Computed values

GeSi₃O₈ (#5); DFT (PBEsol); harmonic mean of the directional hole effective masses: 2.417 m0
In₂B₃N₃P₂ (#8), at 5 GPa; GLLB-SC; harmonic mean of the directional hole effective masses: 0.624 m0